First-principles data

At the MACE-MPA-0 (machine-learned potential) level, Mn2FeNi (space group Pmm2) (at 4 GPa) shows a lowest optical phonon at the zone centre (negative if imaginary) of 132.7 cm⁻¹.
According to DFT (LDA), Sc3Rb2CuO6 (space group C2/m) (remark: doubtful) has a hole mass (harmonic mean over directions) of 2.449 m_e.
At the DFT (PBEsol) level, BeCd2Te3 (space group P3m1) (remark: without LO-TO splitting) shows a highest zone-center phonon of 471 cm-1.
According to rVV10, Bi4Se3 (space group R-3m) (fixed Sb4Se3 cell) has a density of states within about 0.4 eV of the Fermi level of 0.189 states/eV per atom.
According to DFT (PBEsol), BaAlGaO4 (space group P1) has a formation energy of -2.7 eV/atom.
At the MS1 level, Ba4CaBi2O2 (space group P4/mmm) shows a volume of 33 Å³/atom.
According to hybrid DFT (HSE06), SbVO4 (space group I41/amd) has a calculated smallest direct gap of 2.460 eV and a hole mass (harmonic mean over directions) of 0.488 m_e.
At the hybrid DFT (HSE06) level, GaAlNP (space group Pmn21) shows a calculated smallest direct gap of 0.506 eV and a hole mass (harmonic mean over directions) of 0.352 m_e.
At the r2SCAN+D3(BJ) level, ordered Zn0.5Cd0.5AlGaO4 (space group C2/m) shows an energy of mixing from ZnCdGa4O8 and ZnCdAl4O8 in the C2/m structure of 14.26 meV/atom.
According to hybrid DFT (HSE06), CsRbSn2O3 (space group R-3m) ((10-10) in-plane biaxial strain of -2.4%) has a lattice constant c of 15.94 Å, a density of 4.881 g/cm³, a mean distance to the nearest neighbour of 2.341 Å, a shortest distance from Sn to its first shell of neighbours of 2.036 Å, a longest distance from Sn to its first shell of neighbours of 2.055 Å and a strain normal to the (10-10) plane of 0.848 %.
At the hybrid DFT (HSE06) level, K2MoF5 (space group P4/mmm) (remark: not the ground state; doubtful: two programs disagree under PBEsol; without LO-TO splitting) shows a highest zone-center phonon of 566 cm-1.
At the rVV10 level, TiSn2S5Se (space group P3m1) shows a calculated smallest direct gap of 0.303 eV.
According to hybrid DFT (HSE06), Ag4LaY (space group F-43m) has a lowest optical phonon at the zone centre (negative if imaginary) of 61.58 cm⁻¹.
According to optB88-vdW, TaNb2Au6In3 (space group Cmmm) (remark: doubtful: it includes the strain energy of another functional's geometry) has a formation energy of -0.1 eV/atom.
According to SevenNet-0 (machine-learned potential), Hf2PdH2 (space group I4/mmm) has a formation energy of -0.6 eV/atom.
At the DFT (r2SCAN) level, La3YS4 (space group Cmmm) shows a density of states within about 0.2 eV of the Fermi level of 0.505 states/eV per atom.
At the DFT (r2SCAN) level, FeCoSnSi3 (space group C2) shows a formation energy of 0.1 eV/atom.
At the DFT (PBEsol) level, Hf5Ni (space group P4/mmm) shows an elastic constant C33 of 156.4 GPa, an elastic constant C44 of 65.83 GPa, a Poisson's ratio (Hill average) of 0.310, a longitudinal speed of sound in a polycrystal of 3.773 km/s, a transverse speed of sound in a polycrystal of 1.978 km/s and an elastic Debye temperature of 245.0 K.
According to DFT (r2SCAN), PtAu2Cu4 (space group I4/mmm) has a lattice constant a of 5.457 Å, a lattice constant c of 7.139 Å, a density of 13.17 g/cm³ and a mean distance to the nearest neighbour of 2.628 Å.
According to SCAN+rVV10, TiCoGe2Si2 (space group R3m) has a density of states within about 0.2 eV of the Fermi level of 0.312 states/eV per atom.
At the hybrid DFT (HSE06) level, AgInSeTe (space group Cc) shows a calculated band gap of 0.9 eV.
At the DFT (r2SCAN) level, ZrAl2Mn3 (space group P4/mmm) shows a magnetic moment of 1.6 μB/atom.
At the DFT (PBEsol) level, ordered Hg0.2Cd0.8Se0.2Te0.8 (space group R3m) ((0001) in-plane biaxial strain of -0.75%) shows an energy relative to the unstrained cell of 0.871 meV/atom and a mean in-plane stress, positive in tension of -0.567 GPa.
According to SevenNet-0 (machine-learned potential), Sr4ZrPb3O12 (space group P-1) has a transverse speed of sound in a polycrystal of 2.752 km/s and an elastic Debye temperature of 370.3 K.
According to SevenNet-0 (machine-learned potential), TiNbCoSi2 (space group I-4m2) (at 5 GPa) has a volume of 15 Å³/atom.
According to r2SCAN+rVV10, Y2InSi (space group Amm2) has a density of states within about 0.2 eV of the Fermi level of 0.624 states/eV per atom.
According to DFT (PBEsol), TaHf2W3 (space group P4/mmm) has a formation energy of 0.1 eV/atom.
At the DFT (r2SCAN) level, K3BP2 (space group C2/c) shows a calculated band gap of 2.0 eV.
According to DFT (LDA), Ag2CaPbBr6 (space group R3) (remark: doubtful) has a hole mass (harmonic mean over directions) of 1.189 m_e.
At the PET-OMAD-S+D3(BJ) (machine-learned potential) level, Ga5AsSb4 (space group Imm2) shows a volume of 26 Å³/atom.
According to DFT (r2SCAN), Ag3NbSeTe3 (space group R3m) (fixed K3NbSeTe3 cell) (remark: doubtful) has a mean electronic relative permittivity of 6.820 and a long-wavelength refractive index (mean over directions) of 2.611.
According to CAM-B3LYP, BiVO4 (space group I41/a) (on the lattice of InVO4) (remark: without LO-TO splitting) has a highest zone-center phonon of 958 cm-1. As measured, unstrained BiVO4 (C2/c) has a highest zone-centre phonon of 820 cm⁻¹ (powder, symmetric V-O stretching, Raman-active modes only, Raman spectroscopy).